First-principles data

Within r2SCAN+rVV10//rev-vdW-DF2, HF* → F* + H* on Ni/Si-terminated NiSi(111) (remark: not checked against measurements) is found to have a reaction energy (each species adsorbed separately) of -2.44 eV.
The etch step (*O)3Si(CH3) + HF(g) + H2O(g) → (*O)3SiF + CH4(g) + H2O(g) (HF replacing CH3, with H2O as the proton's relay) on amorphous SiO2 with 4.1 Si-CH3 per nm² (at the Si that starts bonded to O at 1.61, O at 1.64, O at 1.66 and C at 1.84 Å, whose 1.84 Å bond breaks, 1.45 nm² cell) was studied in RPBE//r2SCAN+rVV10 (remark: not checked against measurements; may include the release of crowding strain; one patch of a glass that a learned potential made; one site of one small amorphous model), where its reaction energy (from the separated reactants to the separated products) equals -1.69 eV, its reaction energy (from the separated reactants to the adsorbed products, before desorption) equals -1.60 eV and its desorption energy of both gaseous products equals -0.08 eV.
the reaction SiClI* → SiI* + Cl* on Si-terminated Mo3Si(110) was studied in RPBE//rev-vdW-DF2 (remark: not checked against measurements), where its reaction energy (each species adsorbed separately) equals 0.06 eV.
The reaction H2 → H* + H* (with one H going to the surface's O) on 0.50 ML O/Mo(110) in the (2×1) phase (3-fold hollow sites) (1.12 nm² cell) was studied in RPBE//r2SCAN+rVV10 (remark: not checked against measurements), where its reaction energy (from the separated reactants to the adsorbed products) equals 0.10 eV.
the surface reaction CHCHCHCHCHCHCCH(ads) + O(ads) → CHCHCHCHCHCHCC(ads) + OH(ads) on Cu(111) was studied in rev-vdW-DF2 (remark: not checked against measurements), where its reaction energy (each species adsorbed separately) equals -0.29 eV.
Within rev-vdW-DF2//r2SCAN+rVV10, the reaction SnCl4(g) → SnCl3* + Cl* (dissociative adsorption) at neighbouring atoms of two dimers in one row (bare Ge and bare Ge) on hydrogen-passivated (2×1) reconstruction of the silicon (001) surface, outside the reaction site (2.36 nm² cell) (remark: not checked against measurements) is found to have a reaction energy (from the separated reactants to the product) of -2.74 eV.
The reaction Cl* + H* → HCl(g) (recombinative desorption) at the two atoms of one dimer (Si-Cl and Si-H) on otherwise H-covered Si0.25Ge0.75(001)-2×1 (2.51 nm² cell) was studied in rev-vdW-DF2//r2SCAN+rVV10 (remark: not checked against measurements; one random arrangement of the alloy), where its reaction energy (to the separated products) equals 2.70 eV, its reaction energy (to the adsorbed products, before desorption) equals 2.44 eV and its desorption energy of the gaseous product equals 0.26 eV.
the reaction CH2OH* → CH2* + OH* on Si-terminated Mo5Si3(110) was studied in RPBE//rev-vdW-DF2 (remark: not checked against measurements), where its reaction energy (each species adsorbed separately) equals -1.38 eV.
Within rev-vdW-DF2, the reaction cyclo[CH2CH2CH2CH2CH2CH2CH2CH2]* → cyclo[CH2CH2CH2CH2CH2CH2CH2CH]* + H* on Al-terminated θ-CuAl2(001) (remark: not checked against measurements) is found to have a reaction energy (each species adsorbed separately) of 0.36 eV.
SiCH3* → CH3* + Si* on the Co/Si-terminated CoSi(100) surface was studied in r2SCAN+rVV10//rev-vdW-DF2 (remark: not checked against measurements; the slab's lower magnetic state isn't used), where its reaction energy (each species adsorbed separately) equals 0.23 eV.
Within rev-vdW-DF2, the reaction Ti(N(CH3)2)2Cl* + AlH(CH3)2Cl* → TiH(N(CH3)2)2Cl* + Al(CH3)2Cl* on Al-terminated Al3Ti(110) (remark: this method puts whole depositions too far uphill; an adsorbate has partly split) is found to have a reaction energy (each species adsorbed separately) of -0.10 eV.
Within rev-vdW-DF2, the decomposition of surface-bound CH3C(CH)(CH3)NH2 to surface-bound CH3C(C)(CH3)NH2 and hydrogen adatom on Co(0001) (remark: not checked against measurements) is found to have a reaction energy (each species adsorbed separately) of -0.26 eV.
the surface reaction CH3C(ads) + O(ads) → CH2C(ads) + OH(ads) on W(110) was studied in RPBE//rev-vdW-DF2 (remark: not checked against measurements), where its reaction energy (each species adsorbed separately) equals 1.42 eV.
Within HSE06-D3(BJ)//r2SCAN+rVV10, the reaction InMe3 → InC2H6* + CH3* (InMe3 = trimethylindium) on OH-terminated amorphous Al2O3 (7.2 OH nm⁻²) (1.11 nm² cell) (remark: not checked against measurements; one patch of a glass that a learned potential made; the slab has a lower form) is found to have a reaction energy (from the separated reactants to the adsorbed products, with the surface annealed) of -1.42 eV.
Within optB88-vdW//rev-vdW-DF2, Mo(OH)Cl4* + H* → MoCl4* + H2O* on the Si-terminated (10-11) surface of hexagonal MoSi2 (remark: this method puts whole depositions too far uphill; the surface itself rearranges) is found to have a reaction energy (each species adsorbed separately) of 1.19 eV.
Within r2SCAN+rVV10, the reaction Hf(NMe2)4 → C8H23HfN4* + H* (by C-H scission; Hf(NMe2)4 = tetrakis(dimethylamido)hafnium) at a full inhibitor layer of methoxytrimethylsilane (bound by SiMe3(OMe) → SiC4H11O* + ½ H2; 2.5 per nm²), less one molecule per cell, on bare Ru(0001) (1.57 nm² cell) (remark: not checked against measurements; no path to this product was searched; the inhibitors move aside, over an unknown barrier) is found to have a reaction energy (from the separated reactants to the adsorbed products) of -2.08 eV.
Within ωB97M-V//r2SCAN+rVV10, the etch step (*Si)SiF3 → *SiF + SiF2(g) (SiF2 leaving; once the site has reacted with 2 F2) on F-terminated Si(100)-(2×1), one F per dimer atom (1.18 nm² cell) (remark: not checked against measurements) is found to have a reaction energy (to the adsorbed products, before desorption) of 1.89 eV.
the decomposition of surface-bound CH3CNHCH to surface-bound CH3CNHC and hydrogen adatom on Rh(111) was studied in rev-vdW-DF2 (remark: not checked against measurements), where its reaction energy (each species adsorbed separately) equals 0.16 eV.
Within rev-vdW-DF2, the reaction Al(CH3)ClF* → Al(CH3)Cl* + F* on Al/Rh-terminated RhAl(110) (remark: this method puts whole depositions too far uphill) is found to have a reaction energy (each species adsorbed separately) of 0.70 eV.
Within r2SCAN+rVV10//rev-vdW-DF2, the splitting of adsorbed CH2CH into adsorbed C2H2 and one hydrogen adatom on the silicon-terminated (210) face of TiSi (axis lengths b < c < a) (remark: not checked against measurements) is found to have a reaction energy (each species adsorbed separately) of 0.00 eV.
The reaction [C7H5O2]* + MoO2Cl2 → Cl* + [C7H5O2]MoO2Cl at a full inhibitor layer of benzoic acid (bound by PhCOOH + NH2* → C7H5O2* + NH3; 4.3 per nm²), less one molecule per cell, on a-Si3N4 with an areal density of 4.3 per nm² for NH2 and 4.3 per nm² for NH (1.16 nm² cell) was studied in optB88-vdW//r2SCAN+rVV10 (remark: not checked against measurements; its edge-sharing tetrahedra may be unusually reactive; one patch of a glass that a learned potential made; the slab has a lower form), where its reaction energy (from the separated reactants to the separated products) equals 0.70 eV.
Within rev-vdW-DF2, the reaction Ti(cyclo[CCHCHCHCH])(N(CH3)2)3* → Ti(N(CH3)2)3* + cyclo[CCHCHCHCH]* on Si-terminated C49-TiSi2(021) (axes a < c < b) (remark: this method puts whole depositions too far uphill) is found to have a reaction energy (each species adsorbed separately) of -0.38 eV.
The reaction SiH2Cl2(g) → SiH2Cl* + Cl* (dissociative adsorption; SiH2Cl goes to the P atom and Cl to the Si atom) at the two atoms of one dimer (bare Si and bare P) on otherwise H-covered Si(001)-2×1 (2.36 nm² cell) was studied in HSE06-D3(BJ)//r2SCAN+rVV10 (remark: not checked against measurements; its electronic state is in doubt), where its reaction energy (from the separated reactants to the product) equals -0.96 eV.
Within r2SCAN+rVV10//rev-vdW-DF2, the reaction RuH2* + H* → RuH* + H2* on Al-terminated RuAl(100) (remark: this method puts whole depositions too far uphill) is found to have a reaction energy (each species adsorbed separately) of 1.17 eV.